First-principles data

We ran DFT-r2SCAN on hcp Rh (P63/mmc) (remark: without LO-TO splitting) and found that its highest phonon wavenumber at q = 0 (without LO–TO splitting) is 245 cm-1.

We ran DFT-HSE06 on Al3 Ga3 In1 P4 Sb3 (#8) (+1.5% equibiaxial strain in (001)) and found that its theoretical direct band gap is 1.028 eV, its strain energy is 4.309 meV per atom and its average in-plane stress (σ_xx + σ_yy)/2 (tensile > 0) is 1.852 GPa.

When Be1 Mn1 O4 Zn2 (#121) (ε = -2.4% along [110], all other strain components zero) is calculated with PET-OMat-S (machine-learned potential) (remark: without LO-TO splitting), the highest phonon wavenumber at q = 0 (without LO–TO splitting) is 680 cm-1.

We ran PET-OMAD-S (machine-learned potential) on Sn5SSe2Te2 (R3m) and found that its mean atomic volume is 27 Å3/atom.

When Mn₂As (dimanganese arsenide) (#129) is calculated with DFT (LDA) (remark: doubtful: it includes the strain energy of another functional's geometry), the enthalpy of formation is 0.3 eV atom⁻¹.

When Ga1 In1 S2 (#31) is calculated with DFT-PBEsol, the electron band mass is 0.26 m_0.

We ran CHGNet 0.3.0+D3(BJ) (machine-learned potential) on In3 Na1 P2 Te2 (#115) and found that its mean atomic volume is 31 Å3/atom.

When Ag1 Cd2 Sc1 (#225) is calculated with SevenNet-l3i5 (machine-learned potential), the lowest zone-center optical phonon frequency (negative if imaginary) is 88.34 cm-1.